Simulation summary

diamond cubic Si (Fd-3m), C on Si's site next to interstitial F, charge 0, spin 1/2, about Cs symmetry, nucleus: Si with 1 F at 1.75 Å and 3 Si at 2.33 Å, 3.54 Å from the atom with the most spin / DD-PBE0 on HSE06 geometries (remark: this charge is never the stable one; probably depends on the cell's size) / Voronoi atomic spin population ρ: 0.009 electrons
4H-SiC (P63mc), O on C's site next to a vacancy of C, 4H polytype, charge -1, spin 1/2, on the hexagonal site of C and the quasi-cubic site of C, about Cs symmetry, nucleus: Si with 3 C at 1.90 to 1.97 Å and 1 Si at 2.42 Å, 2.42 Å from the atom with the most spin, mean of 2 alike / PBEsol on HSE06 geometries / Voronoi atomic spin population ρ: 0.097 electrons